Calculations on intermetallic TlPb2 in P6/mmm, #191 with MACE-MPA-0 (machine-learned potential) yield a cell volume per atom of 32 A^3/atom.